DFT results

[transition-state theory on r2SCAN+rVV10 (no better than guessing on published processes)] bare W(110) versus methylated amorphous SiO2 (a model of SiOCH), with 2.8 Si-CH3 and 1.4 OH per nm², initial uptake of bis(ethylcyclopentadienyl)ruthenium after the inhibitor butanal (100 Pa; a full layer wherever it stays), precursor at 10 Pa (remark: this method missed its lab check on sticking probabilities; first steps on ideal surfaces, not a film's selectivity; one patch of a glass that a learned potential made; the limits are for a further step that takes 1 s or no time; the slab may have a lower form; this approach missed its lab check on selectivity; uptake on SiOCH may be too high; uptake on W(110) may be too high): lower bound on the base-10 logarithm of the uptake rate on W(110) relative to SiOCH at 150 °C = -1.7, upper limit of log10 of the uptake rate on W(110) over that on SiOCH at 150 °C = 2.2